Calculated properties

a 4-atom Pd cluster on Si(111), with one CH3 on each top Si atom was studied in r²SCAN+rVV10 (remark: this method missed its lab check; reactions weren't searched for, so a lower one may exist), where its energy of a surface-bond-breaking form relative to the ground-state intact form equals 0.34 eV.

a 3-atom Co cluster on bare wurtzite ZnO(10-10) was studied in r²SCAN+rVV10 (remark: this method missed its lab check; reactions weren't searched for, so a lower one may exist), where its energy of a surface-bond-breaking form relative to the ground-state intact form equals -0.52 eV.